Computed values

When the recoil ejection of SiF from the surface of Si(100)-(2×1), with one H on each dimer atom, then modified (H replaced by F: 5.1 per nm²) (kick along the outward normal to the group SiF as a whole, which has 3 Si-Si bonds to the surface and whose Si lies 1.52 Å below the highest atom, 1.18 nm² cell at 0 K, one trajectory after a recoil of 8.61 eV) is calculated with r²SCAN molecular dynamics, the F_restoring on SiF at t = 100.3 fs is 0.73 eV/Å and the F_restoring on SiF at t = 125.8 fs is 0.49 eV/Å.